TaTi$_{3}$Si$_{4}$ [Pmmm] by DFT-PBE => near-Fermi-level density of states (DOS, window half-width ≈ 0.2 eV) 0.598 states/eV per atom
Li2NbOsSe6 [R3] by RPBE => near-Fermi-level density of states (DOS, window half-width ≈ 0.2 eV) 0.669 states/eV per atom
Si$_{4}$GeC$_{3}$ [Cm] by DFT-PBE => near-Fermi-level density of states (DOS, window half-width ≈ 0.2 eV) 0.137 states/eV per atom
ordered Sn$_{0.5}$Ge$_{0.5}$Se$_{2}$ [P2/m], uniaxial [001] strain of +2%, laterally clamped by DFT (LDA) (remark: doubtful) => near-Fermi-level density of states (DOS, window half-width ≈ 0.2 eV) 0.166 states/eV per atom
TiClF [P6$_{3}$/mmc] by DFT (LDA) => near-Fermi-level density of states (DOS, window half-width ≈ 0.2 eV) 0.753 states/eV per atom, spin polarisation in the vicinity of the Fermi level 47.00 %, largest local magnetic moment (spin contribution) 0.460 μB
ordered Ta$_{0.2}$Nb$_{0.8}$N [Cm], under uniaxial strain of -2% in the [001] direction by DFT-PBEsol => near-Fermi-level density of states (DOS, window half-width ≈ 0.2 eV) 0.109 states/eV per atom, E$_{strain}$ 9.103 meV per atom, uniaxial stress σ (positive in tension) -13.44 GPa
ScHf$_{5}$ [P-62m] by DFT (LDA) => near-Fermi-level density of states (DOS, window half-width ≈ 0.2 eV) 0.703 states/eV per atom
Pb$_{2}$SnNbO$_{6}$ [P4/mmm], at 15 GPa by DFT-r2SCAN => near-Fermi-level density of states (DOS, window half-width ≈ 0.2 eV) 0.401 states/eV per atom